Calculated properties

With r2SCAN meta-GGA, we obtain for hexagonal Ni3Sn (+1.6% biaxial strain in the (0001) plane) a near-Fermi-level density of states (DOS, window half-width ≈ 0.2 eV) of 0.605 states/eV per atom, an E(ε) − E(0) of 6.413 meV per atom and a ⟨σ∥⟩ (tension positive) of 4.893 GPa.
Calculations on ZrPd2Au (I4/mmm) with HISS+SOC yield a near-Fermi-level density of states (DOS, window half-width ≈ 0.2 eV) of 0.271 states/eV per atom and a Fermi velocity averaged over the Fermi surface of 7.043 10⁵ m/s.
Calculations on Sn7C (Pmm2) (+0.75% uniaxial strain along [001]) with MVS yield a near-Fermi-level density of states (DOS, window half-width ≈ 0.2 eV) of 0.084 states/eV per atom.
With optB88-vdW, we obtain for TiAlC2 (P-6m2) a near-Fermi-level density of states (DOS, window half-width ≈ 0.2 eV) of 0.604 states/eV per atom and a Fermi velocity averaged over the Fermi surface of 3.442 10⁵ m/s.
With r2SCAN meta-GGA, we obtain for post-perovskite calcium ruthenium trioxide (remark: doubtful: a missing or small moment may come from starting with too little spin, or none) a near-Fermi-level density of states (DOS, window half-width ≈ 0.2 eV) of 0.558 states/eV per atom.
Calculations on Nb3TiC2Ge2 (P3m1) with rev-vdW-DF2 yield a near-Fermi-level density of states (DOS, window half-width ≈ 0.2 eV) of 0.483 states/eV per atom.
With MS-PBEl, we obtain for AuInGeO4 (I-4) (on the lattice of AgInGeO4) a near-Fermi-level density of states (DOS, window half-width ≈ 0.2 eV) of 0.413 states/eV per atom.
With AM05, we obtain for La2LuSnN (P4/mmm) a near-Fermi-level density of states (DOS, window half-width ≈ 0.2 eV) of 0.786 states/eV per atom.